saddle point for O migration into the Si-terminated (011) surface of PtSi, cell axes b < a < c, 1.3 O per nm², linking the favoured site ≤ 2.37 Å deep and the favoured site 2.37–4.73 Å deep by rev-vdW-DF2 → frozen-host vibration frequency of the oxygen atom for the softer of its two modes transverse to the path 353 cm^-1, frozen-host vibration frequency of the oxygen atom for the harder of its two modes transverse to the path 652 cm^-1
bilayer GaSe-type Ga₂SSe, AbbA CbbC stacking, top layer flipped relative to the bottom one so that Se faces Se, top layer Se-Ga-Ga-S from the bottom, registry given bottom first, anions in caps by optB86b-vdW (remark: not checked against measurements) → rigid-layer shear (C) mode frequency 13.7 cm^-1, out-of-plane rigid-layer mode frequency 26.1 cm^-1